When Sr2YS3 (C2/m) is calculated with r2SCAN+rVV10, the surface energy for the energetically favored orientation and termination is 0.66 J/m².
When tetragonal Hg11Te12 (P-42m, no. 111) is calculated with r2SCAN+rVV10, the surface energy for the energetically favored orientation and termination is 0.03 J/m².
When tetragonal Ba2HfNb4O9 (P4/mmm, no. 123) is calculated with r²SCAN, the surface energy for the energetically favored orientation and termination is 1.08 J/m² and the Φ (lowest-energy face, lowest-energy termination) is 1.30 eV.
When orthorhombic As4S4Sc7Sr (Cmmm, no. 65) is calculated with r²SCAN, the surface energy for the energetically favored orientation and termination is 0.54 J/m² and the Φ (lowest-energy face, lowest-energy termination) is 1.73 eV.
We ran r²SCAN on monoclinic Ca6IrSr (C2/c, no. 15) and found that its surface energy for the energetically favored orientation and termination is 0.41 J/m² and its Φ (lowest-energy face, lowest-energy termination) is 2.59 eV.
When trigonal Hf2LaN3 (P-3m1, no. 164) is calculated with PBEsol, the surface energy for the energetically favored orientation and termination is 1.43 J/m² and the Φ (lowest-energy face, lowest-energy termination) is 2.07 eV.
We ran r2SCAN+rVV10 on orthorhombic Cs2F2O11Sr3Ti4 (Fmm2, no. 42) and found that its surface energy for the energetically favored orientation and termination is 0.18 J/m².
When trigonal BaC3O6Zr6 (P-31m, no. 162) is calculated with PBEsol, the surface energy for the energetically favored orientation and termination is 0.59 J/m².